[PET-MAD-S 1.6 (machine-learned potential)] Si7C (P-43m, No. 215): alloy formation energy referenced to the Fd-3m phases of carbon and silicon = 164.4 meV/atom
[PBE] 3C-SiC (F-43m) (remark: doubtful): alloy formation energy referenced to the Fd-3m phases of carbon and silicon = -244.6 meV/atom
[r2SCAN] SiC3 (P-4m2, No. 115) (remark: doubtful: the cell and its end members may not have kept one structure): alloy formation energy referenced to the Fd-3m phases of carbon and silicon = 391.4 meV/atom